## Ge3Te2S (P-3m1, No. 164)
HSE06 hybrid DFT results
computed least direct gap: 0.38 eV
computed band gap with spin-orbit coupling: 0.23 eV

## corundum-type Mg4Ta2O9
r2SCAN meta-GGA results
depth of the self-trapped hole's level: 2.28 eV
hole self-trapping energy: 0.86 eV

## La2B4O9 (P-1)
r2SCAN meta-GGA results
density: 4.99 g/cm³
energy above competing phases: 8 meV/atom
cohesive energy: 6.94 eV/atom

## FePt4 (I4/m, No. 87), (121) surface
r2SCAN meta-GGA results
work function: 5.4 eV

## Hg3CdTe4 (P-43m, No. 215), interstitial F atom
r2SCAN+rVV10, against HSE06's band edges results
defect's donor level, below the conduction-band bottom: 0.24 eV
defect's acceptor level, above the valence-band top: 0.09 eV
defect's deepest level, from the nearer band edge: 0.09 eV

## HoPd6Cu6 (Immm)
r2SCAN meta-GGA results
density: 10.70 g/cm³
energy above competing phases: 9 meV/atom
states at Fermi level: 0.31 per eV per atom

## TaMoC (C2/m), interstitial H
r2SCAN meta-GGA results
change of the cell's net moment with one H atom added: 0.00 μB

## alpha-GaPO4 (P3_121, No. 152)
HSE06 hybrid DFT results
magnetic moment: 0.0 μB/atom

## Cd4BeTe5 (I-4, No. 82), Bi atom occupying a Te lattice site
the study of a defect (r2SCAN+rVV10, against HSE06's band edges, with one trapped carrier's self-interaction removed) results
defect's formation energy in mid-gap, under the growth that favours it: 0.97 eV
defect's formation energy in mid-gap on its cheapest site, under the growth that favours it: 0.97 eV

## KTmHgS3 (Cmcm, No. 63), (010) surface
r2SCAN+rVV10 results
remark: 4f levels left out
semilocal ionisation energy: 3.70 eV
semilocal electron affinity: 1.38 eV

## Ti3Nb3N (Fd-3m)
r2SCAN meta-GGA results
remark: with most of the surface rearranged
elongation of the equilibrium shape: 1
flatness of the equilibrium shape: 1
mean surface energy of the equilibrium shape: 1.654 J/m²
formation energy of a 5 nm particle: -0.152 eV per atom
sphericity of the equilibrium shape: 0.96

## Zr3GeO8 (I-42m, No. 121)
r2SCAN+rVV10 results
density: 6.01 g/cm³
energy above competing phases: 0 meV/atom
cohesive energy: 7.07 eV/atom

## MgTi3N4 (I4/mmm, No. 139), (100) surface
r2SCAN meta-GGA results
remark: on (100), C next to Ti, H to N and Ti
barrier to splitting adsorbed CH4 in r2SCAN: 1.32 eV
barrier to splitting gaseous CH4 in r2SCAN: 1.226 eV
transition-state energy for splitting CH4 in r2SCAN: 1.23 eV

## K2Ag4S3 (C2/m, No. 12)
a learned potential, on slabs that it relaxed and DFT didn't results
mean surface energy of the equilibrium shape, from slabs that a learned potential relaxed and DFT didn't: 0.43 J/m²
share of the equilibrium shape on its main form of face, from slabs that a learned potential relaxed and DFT didn't: 35 %
flatness of the equilibrium shape, from slabs that a learned potential relaxed and DFT didn't: 1.433
elongation of the equilibrium shape, from slabs that a learned potential relaxed and DFT didn't: 1.1
sphericity of the equilibrium shape, from slabs that a learned potential relaxed and DFT didn't: 0.91

## CaB6 (Pm-3m, No. 221), (111) surface
r2SCAN meta-GGA results
surface energy: 2.1 J/m2

## AgZnGaSe3 (C222_1, No. 20)
r2SCAN+rVV10 results
magnetic moment: 0.0 μB/atom